Calculated properties

formula  space group  system  theory  remark  result
InBi3Te3  R3m, rhombohedral  under biaxial strain of +3% in the (0001) plane, other dimensions fixed  optB88-vdW  -  strain-induced change in total energy 7.804 meV atom⁻¹; average in-plane stress (tensile positive) 1.416 GPa
Nb4TaVC2N4  Cm  +2% uniaxial strain along [100], other dimensions held  r2SCAN  -  calculated VBM–CBM gap 0.00 eV
Zr3Si3N8  P-6, hexagonal  -  PBEsol  -  cell volume per atom 13.5 Å^3/atom
hexagonal close-packed rhenium  -  uniaxially strained by +0.8% along [1-100]  PBE  doubtful  avg. Fermi velocity vF 4.854 10⁵ m/s
RbPbI2Br  P4/mmm, tetragonal  P = 1.5 GPa  r2SCAN  -  density 4.697 g/cm³; average distance from each atom to its closest neighbor 3.238 Å; smallest separation between any lead atom and another atom 2.878 Å
MgSnGe2Sb4  Cm  -3% uniaxial strain along [010]  PBE  -  cell volume per atom 27.2 Å^3/atom
LiCu5  P6/mmm  -  r2SCAN  -  formation energy per atom 0.04 eV per atom
TiMoN2  Cc, monoclinic  biaxially strained by -1.5% in the (100) plane  r2SCAN  -  density of electronic states g(E) within roughly 0.4 eV on either side of the Fermi level 0.398 states/eV per atom; strain-induced change in total energy 8.003 meV atom⁻¹; average in-plane stress (tensile positive) -8.286 GPa
Al6P3As2Sb  P3m1  -  rSCAN  -  harmonic mean of the directional hole effective masses 0.293 m_e
IrNiGeSi  Pm  -  PBE  -  density of electronic states g(E) within roughly 0.2 eV on either side of the Fermi level 0.379 states/eV per atom
In6P4SbAs  Cm  -  r2SCAN  -  cell volume per atom 27.6 Å^3/atom
KRbVF6  F-43m, cubic  -  PBE  -  density of electronic states g(E) within roughly 0.2 eV on either side of the Fermi level 0.845 states/eV per atom; spin polarisation in the vicinity of the Fermi level 100 %; maximum local spin moment 1.044 μ_B
distrontium rhodate  I4/mmm, tetragonal  -  PBEsol  -  cell volume per atom 13.4 Å^3/atom
LiDy4MnCd2  R-3m  -  SevenNet-l3i5 (machine-learned potential)  -  cell volume per atom 25.5 Å^3/atom
ordered Mg1.5Zn1.5Al2N4  C2, monoclinic  uniaxially strained by +3% along [010]  r2SCAN  -  lattice parameter along the a axis 10.62 Å; lattice parameter b 6.984 Å; c-axis length 5.437 Å; density 4.028 g/cm³; average distance from each atom to its closest neighbor 1.952 Å; minimum first-shell distance around Mg 2.095 Å
InGa2BP4  P3m1, trigonal  -  PBE  -  density 4.078 g/cm³; average distance from each atom to its closest neighbor 2.264 Å; lattice parameter along the a axis 3.789 Å; c-axis length 12.74 Å; mean first-shell distance at the P site 2.330 Å